## Si2N2O (No. 36), under biaxial strain of -1% in the (100) plane
PBEsol results
total (electronic + ionic) dielectric constant: 6.2
experiment: unstrained Si2N2O (orthorhombic, Cmc21): static permittivity 6.1 (ceramic, sintered with Li2O additive)

## BiSBr, 2D sheet
PBEsol results
electron band mass: 0.14 m_0